First-principles data

AlGa4InP6 in Pmm2, No. 25, point defect Al_{Ga} (q = 0) (site 4 of 4), supercell size: 24 atoms, reference: pure elements | PET-OMAD-S (machine-learned potential) | ΔEf -0.33 eV
Au6La in C2/c, No. 15, point defect Vac_{La} (q = 0), 28-atom cell, Au-rich growth conditions | PBEsol | ΔEf 1.26 eV
L21 AlMn2Ti, point defect Mn_{Ti} (q = 0), supercell size: 32 atoms, reference: pure elements | PET-OMat-S (machine-learned potential) | ΔEf 0.98 eV
AlBrI2 in Cm, No. 8, point defect Al_{i} (q = 0), supercell size: 36 atoms, reference: pure elements | rVV10 | ΔEf 2.13 eV
MgTiPt6 in P4/mmm, neutral Pt-on-Mg antisite, 32-atom cell, from the pure elements | r2SCAN | ΔEf 2.94 eV
Hf4TiS10 in P-3m1, neutral S vacancy (site 2 of 5), 45-atom cell, from the pure elements | r2SCAN+D3(BJ) | ΔEf 1.85 eV
Ge2NbSb2Zr in P4mm, No. 99, point defect C_{i} (q = 0), supercell size: 24 atoms, reference: pure elements | PET-MAD-S 1.6 (machine-learned potential) | ΔEf 1.91 eV
K2Ag2TiSe4 in C222, neutral Se-on-Ag antisite (site 2 of 2), 36-atom cell, from the pure elements | r2SCAN | ΔEf 2.02 eV